## Cd3MnS3Se (Amm2)
DFT-LDA results
harmonic mean of the directional hole effective masses: 0.316 m₀
maximum local spin moment: 4.485 Bohr magnetons

## Li9NSe3 (Pm-3m)
DFT (PBEsol) results
harmonic mean of the directional hole effective masses: 0.705 m₀
shear modulus (VRH average): 35.23 GPa
VRH Young's modulus: 83.39 GPa
C11: 82.68 GPa
C12: 24.54 GPa